Within rMGGAC, Na₂MgSnSe₄ (I-4) (at 0.5 GPa) (remark: doubtful: the run may have ended in a false, metastable or unconverged electronic or spin state) is found to have a computed minimum direct band gap of 2.908 eV.
Within B3LYP, KLi₂Sb (R3m) is found to have a computed minimum direct band gap of 1.484 eV.
Al₆PAs₄Sb (P3m1) was studied in LDA+SOC, where its computed minimum direct band gap equals 0.260 eV.
Within DFT-HSE06, rocksaline MgMoN₂ is found to have a computed minimum direct band gap of 2.444 eV.
In experiments on unstrained SiC (cubic, F-43m), the smallest direct gap is 6.0 eV (300 K). Within DFT-HSE06, 33R-SiC (R3m) (-0.5% biaxial strain in the (11-20) plane) is found to have a computed minimum direct band gap of 4.125 eV.
CuAl₂Se₃I (Cm) was studied in HSE12s+SOC, where its computed minimum direct band gap equals 2.564 eV.
AlBN2 (Pm) was studied in DFT-HSE06, where its computed minimum direct band gap equals 4.472 eV.
Within DFT-r2SCAN, CsRb2TcO4 (I-4) is found to have a computed minimum direct band gap of 1.589 eV.
YAlO₃ (yttrium orthoaluminate) (R-3c) (on the lattice of PrAlO3) was studied in PBEsol+SOC, where its computed minimum direct band gap equals 5.046 eV.
MgSnF₆ (magnesium hexafluorostannate) (Fm-3m) (at 16 GPa) was studied in DFT-HSE06, where its computed minimum direct band gap equals 8.548 eV.
Pb₄ZnS₄Se (R3m) was studied in TASK, where its computed minimum direct band gap equals 2.279 eV.
Mg₂GaPN₄ (Pmn2₁) (-1.6% biaxial strain in the (001) plane) was studied in M05, where its computed minimum direct band gap equals 5.482 eV.
Lu₂O₂Te (P-3m1) (-0.5% biaxial strain in the (10-10) plane) was studied in DFT-HSE06, where its computed minimum direct band gap equals 1.155 eV, its E_strained − E_unstrained equals 0.609 meV per atom and its mean in-plane stress σ∥ (positive = tensile) equals -1.095 GPa.
GaB2As3 (Imm2) was studied in DFT-HSE06, where its computed minimum direct band gap equals 1.499 eV.
In₇NAs₆ (R3) was studied in HISS, where its computed minimum direct band gap equals 0.449 eV.
Within DFT-r2SCAN, Al₃PSb₂ (P3m1) is found to have a computed minimum direct band gap of 0.656 eV.